Simulation summary

crystal, space group, case, theory, remark, result
Ni, "Fm-3m, cubic", "unsupported 1-nm-thick nanosheet with (111) faces, made, 5-layer slab", PBEsol, this method missed its lab check on elements' work functions, work function 5.21 eV
Ge DB (three Ge back bonds) with the DB atom replaced by P near the GeO2/Ge(001) interface, -, "Ge side of interface 1, d = 0.8 Å", r²SCAN, one site in one model; not checked against measurements, passivation reaction energy (negative if exothermic) exchanging atoms with black P and Ge (Fermi level at mid-gap of Ge) -0.64 eV
the aqueous cleavage of the Si-O bond of Si(CH3)(OH)2-OSi(OH)3 (a cluster model of a low-k organosilicate) by OH⁻ with N(CH3)4⁺, -, "3 further explicit waters, etchant at 1 mol/L, its parts already together, associative path", ωB97M-V/C-PCM//B3LYP-D4, this method missed its lab check, "Gibbs energy of activation at 25 °C taken as the largest increase from the reactants or any preceding minimum 67.4 kJ/mol; log₁₀(k_TST/s⁻¹) per bond (25 °C, [preassociated etchant] = 1 M) 1.0"
amorphous InGaO_x (In/Ga = 3/1), -, "In atom (bonded to 5 O; 2.03 Å from the defect) at an O vacancy (charge +2; the missing O was bonded to 3 In and 1 Ga; nearest metals In at 2.0 Å, In at 2.0 Å, Ga at 2.2 Å, In at 2.6 Å and Ga at 3.7 Å)", HSE06 on r2SCAN geometries, "such values missed their lab check, which had only other elements; a learned potential made the glass", C_Q (e²qQ/h) of ¹¹⁵In -184 MHz